Simulation summary

hybrid DFT (HSE06) run on HfSnSe4, sheet (remark: doubtful: the step to a band edge, which was taken from another method's bands, may not hold here) finished: ionisation energy = 6.35 eV
PBE+D3 run on GaP, two-dimensional crystal finished: ionisation energy = 5.38 eV
revPBE+SOC run on SbP, sheet (remark: doubtful) finished: ionisation energy = 4.12 eV
DFT-PBEsol run on GeBi2Te4, two-dimensional crystal (remark: doubtful) finished: ionisation energy = 5.21 eV
DFT-PBE run on Sn3SSe5, two-dimensional crystal (remark: doubtful) finished: ionisation energy = 6.03 eV
PW91 run on CrCl3, two-dimensional crystal finished: ionisation energy = 6.77 eV
DFT-PBEsol run on Hf3S5Se, two-dimensional crystal, biaxial in-plane strain ε = -0.75% finished: ionisation energy = 6.05 eV
HSE06@PBE run on ordered GaSe0.25S0.75, two-dimensional crystal (remark: doubtful) finished: ionisation energy = 6.62 eV
PBE0@PBE run on ordered Hf0.5Zr0.5S2, two-dimensional crystal, biaxial in-plane strain ε = -1.5% finished: ionisation energy = 7.21 eV
hybrid DFT (HSE06) run on NiF2, sheet finished: ionisation energy = 9.82 eV
HSEsol run on GeTe, sheet finished: ionisation energy = 4.24 eV
HSE06@PBE run on ordered Hf0.4Zr0.6S2, two-dimensional crystal, biaxial in-plane strain ε = -2.4% finished: ionisation energy = 6.79 eV
PBE+SOC run on ZrSe2, two-dimensional crystal finished: ionisation energy = 5.42 eV
TPSS run on CdBr2, two-dimensional crystal finished: ionisation energy = 7.36 eV
SCAN run on TiPt2S2Se4, two-dimensional crystal (remark: doubtful) finished: ionisation energy = 5.82 eV
hybrid DFT (HSE06) run on Sc2BiSbSe4Te2, two-dimensional crystal (remark: doubtful) finished: ionisation energy = 4.83 eV
MS2 run on WSSe, two-dimensional crystal (remark: doubtful) finished: ionisation energy = 5.21 eV
DFT-PBE run on PbCl2, two-dimensional crystal finished: ionisation energy = 7.34 eV
DFT-PBE run on AlBN2, two-dimensional crystal finished: ionisation energy = 5.25 eV
DFT-PBE run on ordered GaSe0.5S0.5, two-dimensional crystal, biaxial in-plane strain ε = +1.5% (remark: doubtful) finished: ionisation energy = 5.82 eV
DFT-PBE run on Bi2GaSbTe6, two-dimensional crystal, constrained to the Bi2InSbTe6 lattice finished: ionisation energy = 5.03 eV
DFT-PBEsol run on SnSiCS, sheet (remark: doubtful) finished: ionisation energy = 4.35 eV
DFT-PBE run on As2Se3, two-dimensional crystal finished: ionisation energy = 5.19 eV
DFT-PBE run on In6TeS2Se3, sheet, +2.4% biaxial strain in its plane (remark: doubtful) finished: ionisation energy = 5.77 eV